compound & method & remark & result \\
\hline
Cd0.25Zn0.75O/ZnO on Cd0.1875Zn0.8125O(0001) & HSE06 + SOC & this method failed a lab check: barrier for holes & valence-band offset (first layer minus the second layer) 0.106 eV \\
junction between In$_{0.9375}$Al$_{0.0625}$As$_{0.875}$Sb$_{0.125}$ and In$_{0.75}$Al$_{0.1875}$Ga$_{0.0625}$As$_{0.6875}$Sb$_{0.3125}$, strained to GaSb (001) & HSE06 + SOC & - & valence-band offset (first layer minus the second layer) -0.0865 eV; calculated bandgap of the first layer 0.250 eV \\
junction between GaN and Ga0.1875Al0.8125N, strained to Ga0.1875Al0.8125N (0001) & HSE06 + SOC & this method failed a lab check: barrier for holes & valence-band offset (first layer minus the second layer) 0.714 eV \\
Zn0.25Cd0.75S0.5Te0.5/AlAs0.3125Sb0.6875 on InAs(110) & HSE06 + SOC & - & valence-band offset (first layer minus the second layer) -0.765 eV; calculated bandgap of the first layer 1.44 eV; calculated bandgap of the second layer 1.48 eV \\
β-AlIn0.25Ga0.75O3/β-Al1.5In0.25Ga0.25O3 on β-Al1.25Ga0.75O3(001) & a dielectric-dependent hybrid + SOC & this method failed a lab check: barrier for holes & valence-band offset (first layer minus the second layer) 0.142 eV \\
junction between Ba$_{0.5}$Pb$_{0.5}$Hf$_{0.5}$Sn$_{0.5}$O$_{3}$ and SrHf$_{0.25}$Zr$_{0.75}$O$_{3}$, strained to Ca$_{0.5}$Pb$_{0.5}$HfO$_{3}$ (001) & a dielectric-dependent hybrid + SOC & - & valence-band offset (first layer minus the second layer) 0.771 eV; calculated bandgap of the first layer 4.40 eV; calculated bandgap of the second layer 6.01 eV \\
junction between GaN and Ga$_{0.75}$Al$_{0.25}$N, strained to GaN (10−10) & HSE06 + SOC & this method failed a lab check: barrier for holes & valence-band offset (first layer minus the second layer) 0.155 eV \\
junction between GaSb$_{0.0625}$As$_{0.9375}$ and Sn$_{0.125}$Ge$_{0.875}$, strained to Ge (110) & HSE06 + SOC & - & valence-band offset (first layer minus the second layer) -0.731 eV; calculated bandgap of the first layer 1.15 eV; calculated bandgap of the second layer 0.266 eV \\